formula, system, functional, remark, work function [eV]
BiGeS4Sb, "two-dimensional structure, 180°-twisted bilayer, S-on-Ge stacking", HSE03, "doubtful: the step to a band edge, which was taken from another method's bands, may not hold here", 6.51
SSeTa, "two-dimensional structure, bilayer, 0° twist, Se atop Ta", PBE+D3(BJ), doubtful, 5.72